Computed values

Q: What does r²SCAN give for Pt2TiAl intermetallic (space group Pmmm, orthorhombic)?
A: The first-neighbor distance r(Pt–Al) is 2.62 angstrom and the dNN(Ti–Ti) is 2.76 angstrom.